Simulation summary

crystal  symmetry  system  functional  remark  result
amorphous HfO2 surface with OH at an areal density of 6.7 nm⁻²  -  surface O atom (bonded to H and Hf, and to C of the adsorbate; donating an H bond to O; 0.4 Å below the adsorbate-free surface's top heavy atom) beside intact adsorbed MeCHO, coverage 0.84 per nm²  PBEsol ΔSCF on r²SCAN+rVV10 geometries  its lab check passed, but had no case like this; one small patch, and a learned potential made the glass; a bond of the surface opens  O 1s binding energy (referenced to the vacuum level of the adsorbate-free surface, calibrated to one measured line) 537.49 eV; ΔBE(O 1s) vs. the substrate peak 2.98 eV
Ga–Pb pair (neutral atoms, isolated)  -  lowest electronic state found, head-on collision, by centre-of-mass energy  scalar-relativistic ωB97M-V  not checked against measurements; lacks spin-orbit coupling, which matters here  r_min(E = 1 eV) 2.037 Å; r_min(E = 3 eV) 1.905 Å; r_min(E = 10 eV) 1.677 Å; r_min(E = 30 eV) 1.435 Å; r_min(E = 100 eV) 1.164 Å
the reaction MoCl5* + SiCl3* → MoCl4* + SiCl4* on Si-terminated Mo3Si(110)  -  -  RPBE//rev-vdW-DF2  this method puts whole depositions too far uphill  reaction energy with each species adsorbed separately 0.48 eV
cyclo[CH2CH2CH2CH2CH]_ads → cyclo[CH2CH2CH2CHCH]_ads + H_ads at the nickel (111) surface  -  -  harmonic transition-state theory on RPBE//rev-vdW-DF2  -  base-10 logarithm of the forward reaction rate constant in s⁻¹ at 200 °C 11.7; base-10 logarithm of the forward reaction rate constant in s⁻¹ at 300 °C 11.9; base-10 logarithm of the forward reaction rate constant in s⁻¹ at 400 °C 12.1; 300 °C reverse rate constant per site at unit coverages, log10(k/s⁻¹) 7.7
wurtzite CdS  #186  substitutional arsenic impurity at the sulfur site (As_S)  DD-RSH-CAM  this method missed its lab check on levels  zero-phonon line for electron capture in charge state 0 1.42 eV; relaxation energy for electron capture in charge state 0 0.51 eV; average phonon energy for electron capture in charge state 0 23 meV; lower limit of the Huang-Rhys parameter for electron capture at q = 0 22.1; classical CC-diagram barrier to nonradiative electron trapping by a defect of charge 0 0.41 eV; luminescence peak if a centre of charge 0 captures an electron radiatively 0.91 eV
monoclinic ZrO2  P21/c  vacancy of Zr, net spin 0 μB at charge -2 and 1 μB at charge -3, in a metastable form at charge -2  HISS  one charge is never the lowest (negative U); a lower electronic state was found; one vibration describes it poorly; such barriers missed their lab check, and real ones can be far lower  E_b,n (classical, CC diagram, q = -2 before capture) 0.09 eV
the gas-phase dissociative electron attachment e⁻ + MoBr → Mo + Br⁻  -  -  r²SCAN-D4//ωB97X-D3(BJ)  not checked against measurements  minimum energy thermochemically required for the reaction at 0 K -0.11 eV
water-induced Si–O bond rupture in a low-κ organosilicate modeled as a Si(CH3)2(OH)-OSiH3 cluster in aqueous solution  -  3 further explicit waters, in pure water, associative path  PBE0-D3(BJ)/SMD//B3LYP-D4  this method missed its lab check; the change with temperature is unreliable  lg(k/s⁻¹) per bond from Eyring theory in pure H2O at 80 °C -7.1; lg(k/s⁻¹) per bond from Eyring theory in pure H2O at 160 °C -5.1